Calculated properties

## In solute at the Σ11 (332)/[1-10] symmetrical tilt grain boundary of bcc Mo, one impurity atom per 0.93 nm²
DFT (PBEsol) results
remark: the same calculation in r2SCAN missed its lab check
segregation energy from a substitutional site in bulk Mo (negative if bound) (most stable site): -0.75 eV